HSE predicts that Al4Cu2NiRh [Imma, no. 74] has a theoretical bandgap of 0.00 eV. HSE gives BiCu2O2Se2Y [Cmm2, no. 35] (P4mm order) a theoretical bandgap of 1.42 eV. HSE gives AlAuGe2V4 [P-6m2, no. 187] a theoretical bandgap of 0.00 eV. r2SCAN+SOC predicts that P6Sc8Zr [R-3, no. 148] (at 1.5 GPa) has a theoretical bandgap of 0.00 eV. HISS gives CeInZn [P6_3/mmc, no. 194] a theoretical bandgap of 0.00 eV. HSE03 predicts that HfPdSi [Pnma, no. 62] (+1.5% biaxial strain in the (001) plane) has a theoretical bandgap of 0.00 eV. HSE predicts that AgAu4Sn3Sr2 [P-4m2, no. 115] (+2% biaxial strain in the (001) plane) has a theoretical bandgap of 0.00 eV. HSE12s gives Ca7Ni4Sr [P1, no. 1] a theoretical bandgap of 0.00 eV. HSE predicts that stannite Cu2HgSnTe4 has a theoretical bandgap of 0.36 eV. rev-vdW-DF2 predicts that Br2Cl2Ge [C2/c, no. 15] (at 1.5 GPa) has a theoretical bandgap of 2.73 eV. HSE predicts that AsGa2Sb [Cm, no. 8] has a theoretical bandgap of 0.00 eV. In experiments on GaAs0.5Sb0.5 (alloy, F-43m), the band gap is 0.81 eV. HSE predicts that CdHgSe4Zn2 [I-4, no. 82] has a theoretical bandgap of 1.38 eV. HSE predicts that CaGe2P2 [R-3m, no. 166] (-1.6% biaxial strain in the (0001) plane) has a theoretical bandgap of 0.00 eV. HSE gives chalcopyrite AgInSe2 (-0.5% biaxial strain in the (110) plane) a theoretical bandgap of 0.99 eV. Measurements on unstrained AgInSe2 (I-42d) find a band gap of 1.2 eV. GGA-PBEsol gives Fe2IrZn [Cmmm, no. 65] (spins up-up-down) a theoretical bandgap of 0.00 eV. TASK gives C8H6N2O2S4 [P-1, no. 2] (at 4 GPa) a theoretical bandgap of 1.12 eV. vdW-DF-cx predicts that Ge3S2Te4 [P3m1, no. 156] (on the lattice of Hf3S2Te4) has a theoretical bandgap of 0.00 eV. HSE06@PBE gives AlGa2In3P6 [Pm, no. 6] a theoretical bandgap of 1.90 eV. BEEF-vdW predicts that Fe2MnNi2Pd [Pmmm, no. 47] has a theoretical bandgap of 0.00 eV. HISS predicts that IrNiRuSi3 [Pm, no. 6] has a theoretical bandgap of 0.00 eV. r²SCAN gives GePd2Si [Pmc2_1, no. 26] (on the lattice of Ni2GeSi) a theoretical bandgap of 0.00 eV. revPBE0 gives AuLu2O6Sc [P-1, no. 2] a theoretical bandgap of 4.26 eV. HSEsol predicts that Ge2HfRu4Si2Zr2 [Immm, no. 71] (on the lattice of HfZr2Ni4Ge2Si2) has a theoretical bandgap of 0.00 eV. HSE gives HfCuGeSi [P4/nmm] a theoretical bandgap of 0.00 eV. HSE predicts that NiO3Sr [P6_3mc, no. 186] (-1.5% biaxial strain in the (11-20) plane) has a theoretical bandgap of 3.05 eV. PBEsol+DMFT gives Al2C2CrZr3 [P3m1, no. 156] a theoretical bandgap of 0.00 eV. HSE12 predicts that GeH3BCl5NSi [P21/m] (at 1 GPa) has a theoretical bandgap of 6.65 eV. HSE06+D3 predicts that chlorothiazide form I (C7H6ClN3O4S2) (+1.5% biaxial strain in the (001) plane, other dimensions held) has a theoretical bandgap of 4.59 eV. GGA-PBEsol gives Se3Sr2 [P-1, no. 2] a theoretical bandgap of 1.07 eV. GGA-PBEsol predicts that Ga2Y [Cmcm, no. 63] (on the lattice of YSn2) has a theoretical bandgap of 0.00 eV. When unstrained Ga2Y (C32, P6/mmm) is measured, the band gap is 0 eV (a metal, no gap). PBEsol+D3(BJ) gives AsBiRb2Sn2 [P3m1, no. 156] (on the lattice of Rb2Sn2SbBi) a theoretical bandgap of 0.18 eV. LAK predicts that CoNi2InSb [P-6m2] has a theoretical bandgap of 0.00 eV.